PBEsol gives InBP2 (R3m) a volume of 18 Å³ per atom.